Simulation summary

## α-cristobalite SiO₂ (101) with silanol number α_OH = 4.9 nm⁻² (single silanols), N atom (bonded to 2 C and Al; accepting an H bond from O; one of 2 alike) of intact adsorbed Al(NMe2)3, coverage 0.61 × 10¹⁴ cm⁻²
HSE06 ΔSCF on r²SCAN+rVV10 geometries results
remark: its lab check passed, but had no case like this; at best metastable, as a reacted form is lower
N 1s core-electron binding energy (CEBE) from the adsorbate-free substrate's vacuum level on a scale anchored to one measured line: 403.59 eV

## gas-phase reaction InMe2(NHMe) → InHMe2 + HN=CH2
ωB97M-V//PBE0-D3(BJ) results
remark: not checked against measurements
ΔH_298K for the reaction: 121.7 kJ/mol
Gibbs free energy of reaction at 298 K and 1 bar: 76 kJ/mol
Gibbs free energy of reaction at 500 K and 1 bar: 44 kJ/mol
Gibbs free energy of reaction at 700 K and 1 bar: 13 kJ/mol

## SiO adsorbed on the Si-terminated (112) surface of tetragonal MoSi₂
optB88-vdW//rev-vdW-DF2 results
remark: the same calculation in rev-vdW-DF2 missed its lab check on binding energies; the surface itself rearranges
harmonic free energy of adsorption at 10 Pa and 200 °C: -1.10 eV
harmonic free energy of adsorption at 10 Pa and 300 °C: -0.86 eV
harmonic free energy of adsorption at 10 Pa and 400 °C: -0.61 eV

## single Sb atom adsorbed on clean TiN(111) with Ti as the outermost layer, unreacted with the surface
RPBE results
remark: the same calculation in r2SCAN+rVV10 missed its lab check; the program warned about an electronic state; the slab's magnetism may be an artefact
single-atom adsorption strength relative to the gas-phase atom (higher = more strongly bound): 4.16 eV